DFT results

crystal	space group	case	theory	remark	surface energy σ [J m-2]
(100) Rb₄ZrTe₄ surface	P4₂/nmc, No. 137	-	DFT-r2SCAN	-	0.18
(011) TiTa₂Mo surface	Immm, No. 71	-	DFT-r2SCAN	-	2.54
(010) Ca₂Au₃In₅ surface	Cmc2₁, No. 36	-	r2SCAN+rVV10	-	0.95
Y2Mn5Co12	R-3m	(12-32) surface	DFT-r2SCAN	-	1.88
LiCaP	Pnma	(111) surface	r2SCAN+U	-	0.94
(10-12) Sc₃TaN₄ surface	P6₃/mmc, No. 194	-	DFT-r2SCAN	-	2.36
(11-3) double perovskite Sr₂LuBiO₆ surface	-	-	DFT-r2SCAN	-	1.27
(001) AgGa₃As₂Te₂ surface	P-4m2, No. 115	-	r2SCAN+rVV10	-	0.49
(320) orthorhombic zinc silicon nitride surface	Pna2₁, No. 33	-	DFT-r2SCAN	may be polar	2.36
(100) La₂ZnO₄ surface	Cmce, No. 64	-	DFT-r2SCAN	-	0.92
(103) Fe₄Ni₁₅Al surface	P4/mmm, No. 123	-	DFT-r2SCAN	-	2.77
(100) KCuS surface	Pnma, No. 62	-	DFT-r2SCAN	-	0.19